With r2SCAN on HSE06 geometries, we obtain for an O-site vacancy complexed with an O-site vacancy in monoclinic zirconium(IV) oxide (charge -1, spin 1/2, on the O site with 4 Zr at a mean 2.21 Å and the O site with 4 Zr at a mean 2.21 Å, about Ci symmetry, nucleus: O with 3 Zr at 2.05 to 2.13 Å, 3.66 Å from the atom with the most spin, mean of 2 alike) a quadrupole coupling eQVzz/h of ¹⁷O of 0.40 MHz and a net spin on the atom (in its Voronoi cell) of 0.028 electrons.

Calculations on an Al-site vacancy in alpha-aluminum(III) oxide (R-3c) (charge +2, spin 3/2, about C1 symmetry, nucleus: O with 3 Al at 1.85 to 1.95 Å, 3.06 Å from the atom with the most spin) with r2SCAN on HSE06 geometries (remark: a lower, rearranged state exists; the state is in doubt) yield a quadrupole coupling eQVzz/h of ¹⁷O of -10.0 MHz and a net spin on the atom (in its Voronoi cell) of 0.658 electrons.

Calculations on C substituting for O complexed with C substituting for O in baddeleyite-type hafnium(IV) oxide (charge +1, spin 1/2, on the O site with 3 Hf at a mean 2.08 Å and the O site with 3 Hf at a mean 2.08 Å, about C1 symmetry, nucleus: O with 4 Hf at 2.15 to 2.26 Å, 2.98 Å from the atom with the most spin) with r2SCAN on HSE06 geometries yield a quadrupole coupling eQVzz/h of ¹⁷O of 0.45 MHz and a net spin on the atom (in its Voronoi cell) of 0.023 electrons.

With r2SCAN on HSE06 geometries, we obtain for a Ga-site vacancy in InGaZnO4 (indium gallium zinc oxide) (P2/m) (Ga and Zn ordered in rows, charge -2, spin 1/2, about Cs symmetry, nucleus: O with 2 Ga at 1.91 Å and 1 Zn at 1.99 Å, 2.59 Å from the atom with the most spin, mean of 2 alike) (remark: this charge is never the stable one; a lower, rearranged state exists; the state is in doubt) a quadrupole coupling eQVzz/h of ¹⁷O of 4.60 MHz and a net spin on the atom (in its Voronoi cell) of 0.045 electrons.

Calculations on Ge on Si's site next to interstitial O in alpha-quartz SiO2 (P3221) (charge -1, spin 1/2, about C1 symmetry, nucleus: O with 2 Si at 1.60 to 1.61 Å, 2.76 Å from the atom with the most spin) with r2SCAN on HSE06 geometries yield a quadrupole coupling eQVzz/h of ¹⁷O of -5.43 MHz and a net spin on the atom (in its Voronoi cell) of 0.010 electrons.

With PBEsol on HSE06 geometries, we obtain for C substituting for O in rock salt magnesium monoxide (charge +2, spin 1, about C2v symmetry, nucleus: O with 6 Mg at 2.09 to 2.16 Å, 2.78 Å from the atom with the most spin, mean of 4 alike) (remark: this charge is never the stable one; the sign means little, as η is near 1) a quadrupole coupling eQVzz/h of ¹⁷O of 0.94 MHz.

Calculations on an O-site vacancy complexed with an O-site vacancy in HfSiO4 (hafnium(IV) silicate) (I41/amd) (charge +1, spin 1/2, about C2v symmetry, nucleus: O with 1 Si at 1.65 Å and 2 Hf at 2.10 to 2.25 Å, 3.81 Å from the atom with the most spin, mean of 2 alike) with hybrid DFT (HSE06) (remark: the sign means little, as η is near 1) yield a quadrupole coupling eQVzz/h of ¹⁷O of 3.44 MHz and a field-gradient asymmetry η of 0.98.

With r2SCAN on HSE06 geometries, we obtain for H in an interstitial position in alpha-quartz germanium(IV) oxide (charge 0, spin 1/2, about C1 symmetry, nucleus: O with 2 Ge at 1.73 to 1.79 Å, 1.79 Å from the atom with the most spin) (remark: this charge is never the stable one) a quadrupole coupling eQVzz/h of ¹⁷O of -7.91 MHz and a net spin on the atom (in its Voronoi cell) of 0.050 electrons.

With r2SCAN on HSE06 geometries, we obtain for O on C's site in 3C-SiC (F-43m) (3C polytype, charge +1, spin 1/2, about Td symmetry, nucleus: O with 4 Si at 1.99 to 2.02 Å, part of the defect, 1.99 Å from the atom with the most spin) (remark: the cell is far too small for this state) a quadrupole coupling eQVzz/h of ¹⁷O of 0.00 MHz and a net spin on the atom (in its Voronoi cell) of 0.020 electrons.

With r2SCAN on HSE06 geometries, we obtain for a La-site vacancy in hexagonal lanthanum sesquioxide (charge 0, spin 1/2, about C1 symmetry, nucleus: O with 1 O at 1.33 Å and 2 La at 2.63 to 2.84 Å, part of the defect and with the most spin) (remark: a lower, rearranged state exists; the state is in doubt) a quadrupole coupling eQVzz/h of ¹⁷O of 16.4 MHz and a net spin on the atom (in its Voronoi cell) of 0.533 electrons.

Calculations on Co substituting for In in bixbyite diindium trioxide (Ia-3) (charge +1, spin 1/2, on the In site with 6 O at a mean 2.18 Å, about S6 symmetry, nucleus: O with 1 Co at 1.94 Å and 3 In at 2.22 to 2.27 Å, 1.94 Å from the atom with the most spin, mean of 6 alike) with r2SCAN on HSE06 geometries yield a quadrupole coupling eQVzz/h of ¹⁷O of -5.35 MHz and a net spin on the atom (in its Voronoi cell) of -0.013 electrons.

With r2SCAN on HSE06 geometries, we obtain for La on Zr's site in HfZrO4 (Pc) (polar orthorhombic phase, Hf and Zr in alternate (001) planes, charge +2, spin 3/2, about C1 symmetry, nucleus: O with 1 O at 2.09 Å, 2 Zr at 2.20 to 2.27 Å and 2 Hf at 2.21 to 2.32 Å, 6.37 Å from the atom with the most spin) (remark: a lower, rearranged state exists; the ground state is unsure; the defect's images may have set the spin's place) a quadrupole coupling eQVzz/h of ¹⁷O of -5.86 MHz and a net spin on the atom (in its Voronoi cell) of 0.376 electrons.